DFT results

DFT-PBE predicts that O6PbSrTi2 (space group I4mm, #107) (remark: doubtful: it includes the strain energy of another functional's geometry) has a ΔEf of -2.72 eV atom⁻¹.
DFT-PBEsol gives In2O3 (indium sesquioxide) (space group P-3m1, #164) a ΔEf of -1.53 eV atom⁻¹. Measurements on In2O3 (Ia-3) find a formation enthalpy of -930.9 kJ/mol (298 K).
DFT-PBEsol gives Cd2S3SeZn2 (space group P3m1, #156) a ΔEf of -0.65 eV atom⁻¹.
PET-MAD-S 1.6 (machine-learned potential) gives Cd3S3Se2Zn2 (space group Cm, #8) a ΔEf of -0.85 eV atom⁻¹.
DFT-PBE gives C8PbSi7 (space group P3m1, #156) a ΔEf of 0.07 eV atom⁻¹.
PW91 predicts that CaHf2O6Pb (space group P4/mmm, #123) (remark: doubtful: it includes the strain energy of another functional's geometry) has a ΔEf of -2.87 eV atom⁻¹.
DFT (LDA) predicts that SnF2 (tin(II) fluoride) (space group P42/mnm, #136) has a ΔEf of -2.47 eV atom⁻¹. In the lab, SnF2 (C2/c) shows a formation enthalpy of -648.5 kJ/mol (298.15 K).
TPSS predicts that BiFeO3 (space group Pm-3m) (remark: doubtful: it includes the strain energy of another functional's geometry) has a ΔEf of -1.13 eV atom⁻¹.
PET-MAD-S 1.6 (machine-learned potential) gives FHfN (space group F-43m, #216) a ΔEf of -2.60 eV atom⁻¹.
MACE-MPA-0 (machine-learned potential) gives NbO8Sn2Zr (space group P-4m2, #115) a ΔEf of -2.35 eV atom⁻¹.
PBE+D3(BJ) predicts that ordered Sn0.75Si0.25Se2 (space group P-3m1, #164) has a ΔEf of -0.33 eV atom⁻¹.
DFT-PBEsol gives N5Nb2Zr3 (space group R-3m, #166) (remark: doubtful: it includes the strain energy of another functional's geometry) a ΔEf of -1.86 eV atom⁻¹.
PBE+D3 gives BiS6Sb3 (space group R3m, #160) a ΔEf of -0.29 eV atom⁻¹.
PET-OMAD-S (machine-learned potential) predicts that SnC3 (space group P-4m2) has a ΔEf of 1.39 eV atom⁻¹.
PBE+D3 predicts that ordered InSe0.5S0.5 (space group R3m, #160) has a ΔEf of -0.56 eV atom⁻¹.
SevenNet-l3i5 (machine-learned potential) predicts that wurtzite ZnO (space group P63mc) has a ΔEf of -1.44 eV atom⁻¹. Measurements on ZnO (P63mc) find a formation enthalpy of -350.5 kJ/mol (wurtzite, 298.15 K).